We ran r²SCAN on the (301) surface of Hf2Pd3P3 [Pnma] and found that its surface energy is 1.38 J/m2.

We ran r2SCAN+rVV10 on Heusler Cu2InTb(331) and found that its surface energy is 1.65 J/m2.

We ran r²SCAN on trigonal Co3Fe2Ge(11-20) [P-3m1, no. 164] and found that its surface energy is 2.22 J/m2.

We ran r²SCAN on orthorhombic Li2Si3Sm2(011) [Cmcm, no. 63] and found that its surface energy is 1.14 J/m2.

We ran r²SCAN on rhombohedral La2MnO6Zn(11-20) [R-3, no. 148] and found that its surface energy is 1.21 J/m2.

We ran r²SCAN on the (001) surface of Sc4Mg3Cu [P4/mmm] and found that its surface energy is 1.02 J/m2.

We ran r2SCAN+rVV10 on monoclinic I2PtTe(110) [P21/m, no. 11] and found that its surface energy is 0.25 J/m2.

We ran r²SCAN on tetragonal Ga3GeRhY(107) [I4/mmm, no. 139] (remark: perhaps lowered by a distortion) and found that its surface energy is 0.80 J/m2.

We ran r2SCAN+rVV10 on rhombohedral PbSnTe2(10-11) [R-3m, no. 166] and found that its surface energy is 0.40 J/m2.

When tetragonal CoFeMn6(110) [P4/mmm, no. 123] is calculated with r²SCAN, the surface energy is 2.12 J/m2.

We ran r2SCAN+rVV10 on orthorhombic In4P3Sb(111) [Amm2, no. 38] and found that its surface energy is 0.80 J/m2.

When α-BaCu2Se2(210) is calculated with r²SCAN, the surface energy is 0.48 J/m2.